DFT results

Task: estimate the r2SCAN-D4//ωB97X-D3(BJ) result for the gas-phase dissociative electron attachment e⁻ + Mo(SiMe3)F5 → MoF5 + SiMe3⁻ (remark: not checked against measurements; the neutral has a lower form).
Answer: thermochemical onset at 0 K 0.84 eV

Task: estimate the ωB97M-V//ωB97X-D3(BJ) result for dissociative electron capture by gaseous C3F6 to give CF3CFCF + F⁻ (parent molecule: hexafluoropropene) (remark: not checked against measurements).
Answer: thermochemical onset at 0 K 2.15 eV

Q: What does B2GP-PLYP-D3(BJ)//ωB97X-D3(BJ) give for the gas-phase dissociative electron attachment e⁻ + Et2S → CH3CH2S⁻ + C2H5 (parent molecule: diethyl sulfide) (remark: not checked against measurements)?
A: The thermochemical onset at 0 K is 1.13 eV.

Task: estimate the B2GP-PLYP-D3(BJ)//ωB97X-D3(BJ) result for dissociative electron capture by gaseous InCl3(CO) to give InCl2(CO) + Cl⁻ (remark: not checked against measurements).
Answer: thermochemical onset at 0 K 0.26 eV

Task: estimate the CCSD(T)//ωB97X-D3(BJ) result for the gas-phase dissociative electron attachment e⁻ + ZnMe2 → ZnMe⁻ + CH3 (remark: not checked against measurements).
Answer: thermochemical onset at 0 K 2.38 eV

Q: What does B2GP-PLYP-D3(BJ)//ωB97X-D3(BJ) give for the gas-phase electron-impact dissociative ionization ReCl2 + e⁻ → Cl⁺ + ReCl + 2e⁻ (remark: not checked against measurements; a ground state's spin is unsure)?
A: The thermochemical onset at 0 K is 17.28 eV.

Q: What does PBE0-D3(BJ)//ωB97X-D3(BJ) give for the gas-phase dissociative electron attachment e⁻ + InMe2(GeH3) → InMe(GeH3)⁻ + CH3 (remark: not checked against measurements)?
A: The thermochemical onset at 0 K is 0.86 eV.

Task: estimate the CCSD(T)//ωB97X-D3(BJ) result for the gas-phase dissociative ionization e⁻ + EtNH2 → CH3CHNH2⁺ + H + 2 e⁻ (parent molecule: ethylamine).
Answer: thermochemical onset at 0 K 9.57 eV

Q: What does PBE0-D3(BJ)//ωB97X-D3(BJ) give for the gas-phase dissociative electron attachment e⁻ + Ga(allyl)Me2 → Ga(allyl)Me⁻ + CH3 (remark: not checked against measurements)?
A: The thermochemical onset at 0 K is 1.84 eV.

Task: estimate the PBE0-D3(BJ)//ωB97X-D3(BJ) result for the gas-phase dissociative ionization e⁻ + Te(vinyl) → Te⁺ + C2H3 + 2 e⁻ (remark: not checked against measurements).
Answer: thermochemical onset at 0 K 11.69 eV

Q: What does PBE0-D3(BJ)//ωB97X-D3(BJ) give for the gas-phase dissociative ionization e⁻ + ClCN → CN⁺ + Cl + 2 e⁻ (parent molecule: cyanogen chloride)?
A: The thermochemical onset at 0 K is 18.50 eV.

Task: estimate the ωB97M-V//ωB97X-D3(BJ) result for the gas-phase dissociative ionization e⁻ + SnCl2(OtBu) → SnCl(OtBu) + Cl⁺ + 2 e⁻ (remark: not checked against measurements).
Answer: thermochemical onset at 0 K 14.84 eV

Task: estimate the r2SCAN-D4//ωB97X-D3(BJ) result for the gas-phase ion-pair formation e⁻ + ZnCl(OMe) → ZnCl⁻ + OCH3⁺ (rearranged) + e⁻ (remark: not checked against measurements).
Answer: thermochemical onset at 0 K 8.66 eV

Task: estimate the CCSD(T)//ωB97X-D3(BJ) result for the gas-phase dissociative electron attachment e⁻ + AlH2(NMe3) → AlH2⁻ + NMe3 (remark: not checked against measurements).
Answer: thermochemical onset at 0 K 0.13 eV

Task: estimate the B2GP-PLYP-D3(BJ)//ωB97X-D3(BJ) result for the reaction NHF2(g) + e⁻ → NF2⁺(g) + H⁻(g) + e⁻ (remark: not checked against measurements).
Answer: thermochemical onset at 0 K 14.18 eV

Task: estimate the PBE0-D3(BJ)//ωB97X-D3(BJ) result for the gas-phase dissociative ionization e⁻ + TiCl4(NCMe) → TiCl3(NCMe)⁺ + Cl + 2 e⁻ (NCMe: acetonitrile) (remark: not checked against measurements).
Answer: thermochemical onset at 0 K 10.15 eV

Task: estimate the B2GP-PLYP-D3(BJ)//ωB97X-D3(BJ) result for electron-induced heterolytic cleavage of an isolated S2Cl2 molecule into SCl⁺ and SCl⁻ ions (parent molecule: disulfur dichloride) (remark: not checked against measurements).
Answer: thermochemical onset at 0 K 9.69 eV

Q: What does B2GP-PLYP-D3(BJ)//ωB97X-D3(BJ) give for the gas-phase dissociative electron attachment e⁻ + GeMe3(CH2Ph) → GeMe3 + CH2Ph⁻ (remark: not checked against measurements)?
A: The thermochemical onset at 0 K is 2.18 eV.

Task: estimate the ωB97M-V//ωB97X-D3(BJ) result for the gas-phase dissociative electron attachment e⁻ + GaMe2(OiPr) → GaMe2⁻ + OiPr (remark: not checked against measurements).
Answer: thermochemical onset at 0 K 3.13 eV

Task: estimate the ωB97M-V//ωB97X-D3(BJ) result for the reaction ZrH2F(g) + e⁻ → ZrHF⁺(g) + H⁻(g) + e⁻ (remark: not checked against measurements).
Answer: thermochemical onset at 0 K 9.36 eV

Task: estimate the r2SCAN-D4//ωB97X-D3(BJ) result for the gas-phase dissociative ionization e⁻ + Ti(tBu)Cl3 → TiCl3 + tBu⁺ + 2 e⁻ (remark: not checked against measurements).
Answer: thermochemical onset at 0 K 8.76 eV

Q: What does B2GP-PLYP-D3(BJ)//ωB97X-D3(BJ) give for the gas-phase dissociative ionization e⁻ + BHMe2 → BMe2⁺ + H + 2 e⁻ (remark: not checked against measurements)?
A: The thermochemical onset at 0 K is 10.34 eV.

Task: estimate the r2SCAN-D4//ωB97X-D3(BJ) result for the gas-phase dissociative electron attachment e⁻ + AsH2Me → AsH2⁻ + CH3 (remark: not checked against measurements).
Answer: thermochemical onset at 0 K 1.28 eV

Task: estimate the ωB97M-V//ωB97X-D3(BJ) result for the gas-phase dissociative electron attachment e⁻ + Si(NMe2)2(OiPr) → Si(NMe2)(OiPr) + NMe2⁻ (remark: not checked against measurements).
Answer: thermochemical onset at 0 K 1.27 eV